DFT results

(100) Pt₄Zn₃Ga surface in I4/mmm, no. 139, 8.0-Å-thick slab by HISS → work function 4.73 eV
(001) Mn₂CuAs₂O₈ surface in P1̄, no. 2, 12.3-Å-thick slab by PBEsol → work function 5.44 eV
(110) AuCu₄ surface in I4/m, no. 87, 16.5-Å-thick slab by r²SCAN → work function 4.29 eV
(101) Hf₄FeGa surface in P4/mcc, no. 124, 8.3-Å-thick slab by PBEsol → work function 3.91 eV
(010) La₂In surface in Pnma, no. 62, 8.3-Å-thick slab by r2SCAN+SOC → work function 3.19 eV
Ni6SbTe2 in I4mm, (100) surface, 3.8 Å film by HSE06 → work function 4.61 eV
Ag₂Cu₂TeO₆, thin film exposing the (010) face, roughly 9 angstroms thick, using the ordered phase's crystallographic axes, outermost copper atoms replaced by chromium by BEEF-vdW → work function 4.49 eV
Au3InSb2 in I4/mmm, (100) surface, 7.9 Å film by SOGGA → work function 4.60 eV